orthorhombic CdRbTbTe3 (Cmcm), T = 300 K by r²SCAN+rVV10 -> 50% thermal conductivity accumulation frequency at 100 nm grain size 34 1/cm, 90% thermal conductivity accumulation frequency at 100 nm grain size 90 1/cm